Calculated properties

| formula | symmetry | method | result | experiment |
|---|---|---|---|---|
| monoclinic Mn2F5 | No. 12 | PBEsol+U | electronic permittivity 3.85; lowest optical vibration at Γ 42 cm⁻¹; highest vibration at Γ, with the longitudinal shift 631 cm⁻¹ | - |
| rhombohedral Ra2LaBiO6 | No. 148 | DFT-r2SCAN | electronic permittivity 4.51; lowest optical vibration at Γ 23 cm⁻¹; highest vibration at Γ, with the longitudinal shift 648 cm⁻¹ | - |
| LaLuO3 | R3c | DFT-r2SCAN | electronic permittivity 4.27; lowest optical vibration at Γ 111 cm⁻¹; highest vibration at Γ, with the longitudinal shift 634 cm⁻¹ | - |
| tetragonal LuSF | No. 129 | DFT-r2SCAN | electronic permittivity 5.46; lowest optical vibration at Γ 82 cm⁻¹; highest vibration at Γ, with the longitudinal shift 433 cm⁻¹ | - |
| KN3 | C2/m | DFT-r2SCAN | electronic permittivity 2.42; lowest optical vibration at Γ 120 cm⁻¹; highest vibration at Γ, with the longitudinal shift 2231 cm⁻¹ | KN3 (I4/mcm): electronic permittivity 2.3 |
| MgIn2Se4 | I-42m | DFT-r2SCAN | electronic permittivity 6.07 | - |
| hexagonal MgW3N6 | No. 194 | DFT-r2SCAN | electronic permittivity 11.52; lowest optical vibration at Γ 49 cm⁻¹; highest vibration at Γ, with the longitudinal shift 1084 cm⁻¹ | - |
| tetragonal HfSiO4 | No. 141 | DFT-r2SCAN | electronic permittivity 3.70; lowest optical vibration at Γ 142 cm⁻¹; highest vibration at Γ, with the longitudinal shift 1111 cm⁻¹ | HfSiO4 (phase not stated): electronic permittivity 3.8 |
| RbBa2Nb3O10 | Amm2 | DFT-r2SCAN | electronic permittivity 4.47; lowest optical vibration at Γ -128 cm⁻¹; highest vibration at Γ, with the longitudinal shift 924 cm⁻¹ | - |
| rhombohedral Ba2CuO2Cl | No. 160 | DFT-r2SCAN | electronic permittivity 3.57 | - |
| orthorhombic HoO(OH) | No. 31 | DFT-PBEsol | electronic permittivity 3.91; lowest optical vibration at Γ 57 cm⁻¹; highest vibration at Γ, with the longitudinal shift 3570 cm⁻¹ | - |
| tetragonal CsSrTeCl | No. 129 | DFT-r2SCAN | electronic permittivity 3.76 | - |
| tetragonal CdIn2Se4 | No. 121 | DFT-r2SCAN | electronic permittivity 6.81 | - |
| tetragonal Li2ZnSiS4 | No. 82 | DFT-r2SCAN | electronic permittivity 4.36; lowest optical vibration at Γ 114 cm⁻¹; highest vibration at Γ, with the longitudinal shift 555 cm⁻¹ | - |
| rhombohedral YOF | No. 166 | HSE06+D3 | electronic permittivity 3.11; lowest optical vibration at Γ 141 cm⁻¹; highest vibration at Γ, with the longitudinal shift 620 cm⁻¹ | - |
| rhombohedral NaC4N3 | No. 167 | DFT-r2SCAN | electronic permittivity 2.66; lowest optical vibration at Γ 91 cm⁻¹; highest vibration at Γ, with the longitudinal shift 2283 cm⁻¹ | - |
| orthorhombic Na3ZnO(PO4) | No. 33 | DFT-r2SCAN | electronic permittivity 2.50; lowest optical vibration at Γ 40 cm⁻¹; highest vibration at Γ, with the longitudinal shift 1102 cm⁻¹ | - |
| cubic YbZrF6 | No. 225 | DFT-r2SCAN | electronic permittivity 5.48; lowest optical vibration at Γ 18 cm⁻¹; highest vibration at Γ, with the longitudinal shift 564 cm⁻¹ | - |
| wolframite InTaO4 | P2/c | DFT-r2SCAN | electronic permittivity 4.50; lowest optical vibration at Γ 108 cm⁻¹; highest vibration at Γ, with the longitudinal shift 821 cm⁻¹ | - |
| trigonal Pb(BF4)2 | No. 164 | DFT-r2SCAN | electronic permittivity 2.12 | - |
| SbAsCl2F6 | Pmmn | DFT-r2SCAN | electronic permittivity 2.45 | - |
| rhombohedral LiNiF3 | No. 161 | PBE+U | electronic permittivity 2.38; lowest optical vibration at Γ 142 cm⁻¹; highest vibration at Γ, with the longitudinal shift 554 cm⁻¹ | - |
| orthorhombic Ba2TaO3N | No. 63 | DFT-r2SCAN | electronic permittivity 5.32; lowest optical vibration at Γ -58 cm⁻¹; highest vibration at Γ, with the longitudinal shift 951 cm⁻¹ | - |
| hexagonal Ra3BaO4 | No. 187 | DFT-r2SCAN | electronic permittivity 4.12; lowest optical vibration at Γ 31 cm⁻¹; highest vibration at Γ, with the longitudinal shift 400 cm⁻¹ | - |